cubic ZnSe, P dopant on a Se site, charge -1 by r²SCAN (remark: such values missed their lab check, which had only other elements) -> mean initial-state Zn 2p binding energy shift of 4 atoms at 2.3 Å from the defect centre, relative to the pristine crystal -0.62 eV, mean initial-state Se 3d binding energy shift of 11 atoms at 4.0 Å from the defect centre, relative to the pristine crystal -0.39 eV